Computed values

- trigonal Ge₂As₂Te₅(0001) with a fcc Au(110) overlayer: r2SCAN+rVV10 with HSE06 band edges (remark: this method failed a lab check: a barrier's change between two metals on one substrate) n-type Schottky barrier 0.0131 eV, p-type Schottky barrier 0.439 eV
- trigonal TiSe₂(0001) on tetragonal ZnGeP₂(101): r2SCAN+rVV10 (remark: this method failed a lab check: work of separation) work of separation W_sep 0.451 J/m^2
- GaSb/AlGaSb (Al content 12.5%) on a (110) GaSb substrate: HSE06+SOC band offset CBM(second layer) − CBM(first layer) 0.0697 eV, band offset VBM(first layer) − VBM(second layer) 0.0506 eV, computed bandgap of the first layer 0.593 eV, computed bandgap of the second layer 0.714 eV
- PtSSe/GaSe bilayer: r2SCAN+rVV10 with HSE06 band edges band offset CBM(top layer) − CBM(bottom layer) -0.510 eV